Crystal & Symmetry & Case & Functional & Remark & Result \\
\hline
MgZnO2 & I-42d & (101) surface, ending in half a plane of O over Mg, O and Zn & r²SCAN & - & E_surf 1.83 J/m^2 \\
LuNbO4 (lutetium orthoniobate) & P2/c, monoclinic & (001) face, O termination above O and LuNb, from the bulk band edges & r²SCAN & - & ionization potential (IP) 7.80 eV \\
zircon-type ZrSiO4 & - & P_{Si}-F_{O} complex & HSE & some electrons of F_O–P_Si(-4) may be the host's own; shallow levels aren't counted & lowest stable charge state -4 e \\
NiAs-type chromium monoantimonide(0001) surface & - & Sb termination above Cr & r²SCAN & - & work function Φ 4.64 eV \\
Ag2SiO3 (silver metasilicate) & P212121, orthorhombic & V_{Ag}, site 4a at 0.02 0.09 0.28 & r²SCAN with HSE06 band edges & further charges may be stable & zero-phonon line (ZPL) for electron capture at q = 0 1.27 eV; Franck–Condon relaxation energy on electron trapping by the 0 charge state 0.48 eV; average phonon energy ⟨ħω⟩ for electron trapping at a defect of charge 0 61 meV; classical barrier for nonradiative electron capture in the 0 charge state 0.32 eV; emission peak energy for radiative electron capture in charge state 0 0.79 eV; free-to-bound emission linewidth at 300 K (electron capture in charge state 0) 0.44 eV \\
Fe4CoAl2 & R-3m, rhombohedral & V_{Co}^0, Co-rich & r²SCAN & - & formation energy 1.51 eV \\
CsK2Ho(PO4)2 & P-3m1, trigonal & O_{i} & r²SCAN with HSE06 band edges & 4f levels left out & (1+/0) charge transition level above the VBM 1.36 eV; (1+/0) charge transition level below the CBM 5.44 eV; (0/1-) charge transition level above the VBM 3.66 eV; (0/1-) charge transition level below the CBM 3.15 eV; (1-/2-) charge transition level above the VBM 3.87 eV; (1-/2-) charge transition level below the CBM 2.94 eV \\
Sr2GeF8 & C2/m & (100) surface, ending in Sr over 3 F & r²SCAN & - & position of filled surface states above the valence band edge 0.12 eV; isotropic surface stress f (tensile positive) 0.4 N/m \\
MgGeAs2 & I-42d & Li on Mg's site, in the growth that favours it most & r²SCAN with HSE06 band edges & - & formation energy for EF in the middle of the band gap 0.51 eV \\
NdN & Fm-3m & (100) surface, ending in NdN over NdN & r²SCAN & - & E_surf 0.87 J/m^2 \\
C4H6HgN8(001) surface & I41/a, tetragonal & half a plane of Hg termination above N, 2 N (out of N2H), CN, H (out of N2H), H, H, C, half a plane of Hg and N & r²SCAN+rVV10 & - & position of filled surface states above the valence band edge 0.57 eV; isotropic surface stress f (tensile positive) -0.2 N/m \\
Cs2NaCoF6(11-1) surface & C2/m, monoclinic & Cs termination above F & r²SCAN+U & - & E_surf 0.29 J/m^2 \\